r2SCAN+rVV10 predicts that C8H12N2O5 (P-1) has a nearest neighbours (H–N) of 1.02 Å, a nearest neighbours (C–H) of 1.08 Å and a nearest neighbours (C–O) of 1.21 Å.
r2SCAN+rVV10 gives C11H14N4O9Zn (P-1) a nearest neighbours (Zn–O) of 1.95 Å.
r²SCAN gives Ba2SiO4 (P21/m) a nearest neighbours (Si–O) of 1.64 Å and a nearest neighbours (Ba–O) of 2.67 Å.
r²SCAN predicts that La₂OsO₅ (I4/m, #87) has a nearest neighbours (Os–O) of 1.93 Å and a nearest neighbours (La–O) of 2.41 Å.
r2SCAN+rVV10 gives Ca₈AuSb₅ (I4̄, #82) a nearest neighbours (Ca–Sb) of 3.11 Å and a nearest neighbours (Ca–Au) of 3.19 Å.
r²SCAN gives Nd2ONCl (P3m1) a nearest neighbours (Nd–N) of 2.28 Å, a nearest neighbours (Nd–O) of 2.34 Å and a nearest neighbours (Nd–Cl) of 3.13 Å.
r2SCAN+rVV10 gives Ba4SnBi4 (P42/nmc) a nearest neighbours (Sn–Bi) of 2.92 Å and a nearest neighbours (Ba–Sn) of 3.51 Å.
r²SCAN gives Mg3ZrCd4 (P4/mmm) a nearest neighbours (Mg–Cd) of 3.00 Å and a nearest neighbours (Zr–Cd) of 3.03 Å.
r²SCAN predicts that CaZnCl4 (I41/a) has a nearest neighbours (Zn–Cl) of 2.29 Å and a nearest neighbours (Ca–Cl) of 2.83 Å.
r2SCAN+rVV10 gives antiperovskite La₃InO a nearest neighbours (La–O) of 2.53 Å and a nearest neighbours (La–In) of 3.58 Å.
r2SCAN+U+rVV10 gives NaLiVBr₆ (C2, #5) a nearest neighbours (V–Br) of 2.46 Å, a nearest neighbours (Li–Br) of 2.65 Å and a nearest neighbours (Na–Br) of 2.91 Å.
r²SCAN gives Ag₆Ga₃Al₂ (R3̄m, #166) a nearest neighbours (Ag–Al) of 2.76 Å and a nearest neighbours (Ag–Ga) of 2.82 Å.
r²SCAN predicts that Li₂In (Cmcm, #63) has a nearest neighbours (Li–In) of 2.82 Å and a nearest neighbours (Li–Li) of 2.82 Å.
r²SCAN gives ZnVTeO₆ (C2/c, #15) a nearest neighbours (V–O) of 1.87 Å, a nearest neighbours (Te–O) of 1.91 Å and a nearest neighbours (Zn–O) of 2.08 Å.
r²SCAN gives Sc2ZrAs2 (P4/mbm) a nearest neighbours (Sc–As) of 2.74 Å and a nearest neighbours (Zr–As) of 2.76 Å.
r2SCAN+rVV10 predicts that ordered BaSe₀.₅S₀.₅ (R3m, #160) has a nearest neighbours (Ba–S) of 3.19 Å and a nearest neighbours (Ba–Se) of 3.29 Å.
r2SCAN+rVV10 predicts that Ag2Hg7P8I6 (C2/m) has a nearest neighbours (P–P) of 2.16 Å, a nearest neighbours (Hg–P) of 2.44 Å, a nearest neighbours (Ag–P) of 2.67 Å and a nearest neighbours (Ag–I) of 2.98 Å.
r²SCAN predicts that CaNiRh₂B (P4/mmm, #123) has a nearest neighbours (Ni–B) of 1.99 Å, a nearest neighbours (Rh–B) of 2.09 Å and a nearest neighbours (Ca–Rh) of 2.88 Å.
r²SCAN gives Na₂ZrSeS₂ (C2/m, #12) a nearest neighbours (Zr–S) of 2.55 Å, a nearest neighbours (Zr–Se) of 2.74 Å, a nearest neighbours (Na–Se) of 2.78 Å and a nearest neighbours (Na–S) of 2.80 Å.
r²SCAN predicts that MgGa12Al6 (R-3) has a nearest neighbours (Ga–Ga) of 2.83 Å, a nearest neighbours (Ga–Al) of 2.84 Å and a nearest neighbours (Mg–Ga) of 2.93 Å.
r²SCAN predicts that OsBe₃ (I4/mmm, #139) has a nearest neighbours (Be–Be) of 2.25 Å and a nearest neighbours (Os–Be) of 2.25 Å.
r²SCAN gives Lu₅Pb₃ (P6₃/mcm, #193) a nearest neighbours (Lu–Pb) of 3.02 Å.
r2SCAN+U predicts that InNp₂F₈ (C2/m, #12) has a nearest neighbours (Np–F) of 2.32 Å and a nearest neighbours (In–F) of 2.88 Å.
r²SCAN gives V₆GeSb (Pm3̄, #200) a nearest neighbours (V–V) of 2.32 Å, a nearest neighbours (V–Ge) of 2.68 Å and a nearest neighbours (V–Sb) of 2.72 Å.